Computed values

compound; space group; system; method; remark; result
Ti2AlC; P63/mmc; Cl trapped at a vacancy of Ti, Cl next to 3 Ti, one Al atom moved from its own site to a site of Ti, including the vacancy's formation, Cl taken from HCl with release of H2, removed Ti referred to the pure element; PBEsol on rescaled r2SCAN geometries; not checked against measurements; "solution energy (without zero-point energy) 2.44 eV; solution energy (with zero-point energy from r2SCAN) 2.43 eV"
amorphous hydrogenated silicon-rich nitride (SiN:H) with 13 atomic percent hydrogen (simulation cell Si52N56H16); -; one Ar atom, lowest-energy site in one cell, centered 2.47 Å from the nearest atom of the pristine glass, shortest contact Ar–H 2.62 Å; r2SCAN+rVV10; "not checked against measurements; the glass is a bond-switching model"; "solution energy (from the free gas, negative if bound) -0.03 eV; zero-point correction to the solution energy 0.02 eV"